Simulation summary

Compound; Symmetry; Theory; Result
AuPb2 intermetallic; Pnma; DFT-r2SCAN; magnetic moment 0.00 μ_B/atom
CsCuO (cesium copper oxide); Cmcm; DFT-r2SCAN; "theoretical density 4.51 g cm⁻³; decomposition energy (negative if stable) -59 meV/atom; cohesion energy 3.54 eV/atom"
NaBaBO3; C2/m; DFT-r2SCAN; B0 73 GPa
Cs4RbAu5 intermetallic; I4/m; DFT-PBE; volume 50.0 Å3/atom
Mn5Co2Ga intermetallic; Pmn21; DFT-r2SCAN; magnetic energy difference ΔE = E_other − EFM (lowest-energy other order) -72 meV per magnetic atom
TlTe2 (thallium telluride); Pmmm; DFT-HSE06; calculated bandgap energy 0.00 eV
Cs2Fe2OCl6; P-1; r2SCAN+U+rVV10; magnetic moment 0.00 μ_B/atom
Re2O5F; P4/mmm; DFT-PBE; volume 13.9 Å3/atom
Sr5Ti2O9 (strontium titanium oxide); I4/mmm; DFT-r2SCAN; E_f -3.30 eV/atom
silver indium diselenide; R-3m; r2SCAN+rVV10; "modulus of elasticity in shear 21 GPa; tensile modulus 57 GPa"
Li2MgHgAs2 (lithium magnesium mercury arsenide); P-4m2; DFT-r2SCAN; E_f -0.63 eV/atom
GdPt2Ge2 (gadolinium platinum germanide); P21/c; DFT-r2SCAN; "highest magnetic moment on any atom 7.08 μB; saturation magnetic polarisation Js 0.00 T; magnitude of the spin polarisation P at the Fermi energy 0.0 %; magnetic energy difference ΔE = E_other − EFM (lowest-energy other order) -3 meV per magnetic atom"
Ag3TaTe4 (silver tantalum telluride); P-43m; DFT-HSE06; calculated bandgap energy 1.90 eV
LiMnVO5 (lithium manganese vanadium oxide); C2; r2SCAN+U; calculated bandgap energy 2.06 eV
Li7CuGe2 (lithium copper germanide); R-3m; DFT-PBE; magnetic moment 0.00 μ_B/atom
Ce2UO6 (cerium uranium oxide); Immm; r2SCAN+U; volume 13.6 Å3/atom
CsRb2LiW2O8; P-3m1; DFT-r2SCAN; "theoretical density 5.24 g cm⁻³; cohesion energy 5.37 eV/atom"
KCd4P3 (potassium cadmium phosphide); R-3m; DFT-HSE06; calculated smallest direct band-gap energy Eg,dir 0.62 eV
MgSi(OH)6; R3; r2SCAN+D3; "theoretical density 2.65 g cm⁻³; decomposition energy (negative if stable) 40 meV/atom"
Cu2CoO4 (copper cobalt oxide); Fd-3m; DFT-r2SCAN; "highest magnetic moment on any atom 2.06 μB; saturation magnetic polarisation Js 0.12 T; magnitude of the spin polarisation P at the Fermi energy 3 %"
CsThBrCl4; Pnma; DFT-r2SCAN; E_f -2.40 eV/atom
Li4B3N3Se2; R32; PBEsol, at 300 K with vibrations; V(300 K) from PBEsol including phonons 13.95 Å3/atom
Hf2NbB4N; P63/mmc; DFT-r2SCAN; magnetic moment 0.00 μ_B/atom
Y3CrAl3Ge2 (yttrium chromium aluminum germanide); P-62m; DFT-PBE; E_f -0.60 eV/atom
Zr2O3S; P4/nmm; DFT-PBE; magnetic moment 0.00 μ_B/atom
NaSbTeSe; Pm; DFT-r2SCAN; E_f -0.65 eV/atom
RbMnFeS3; C2/c; r2SCAN+rVV10; "theoretical density 3.39 g cm⁻³; decomposition energy (negative if stable) 30 meV/atom; cohesion energy 4.12 eV/atom"
CoNi3Al3Si (cobalt nickel aluminum silicide); P1; DFT-r2SCAN; E_f -0.58 eV/atom
HfNBr; Pmmn; r2SCAN+rVV10; E_f -1.93 eV/atom
Cs2NaAl3F12 (cesium sodium aluminum fluoride); R-3m; DFT-r2SCAN; E_f -3.67 eV/atom
NaMnSe2 (sodium manganese selenide); P3m1; DFT-r2SCAN; "highest magnetic moment on any atom 3.99 μB; saturation magnetic polarisation Js 0.47 T; magnitude of the spin polarisation P at the Fermi energy 100 %; magnetic energy difference ΔE = E_other − EFM (lowest-energy other order) 6 meV per magnetic atom"
thallium cadmium triiodide; Pnma; DFT-PBE; "theoretical density 5.84 g cm⁻³; decomposition energy (negative if stable) 32 meV/atom; cohesion energy 1.95 eV/atom"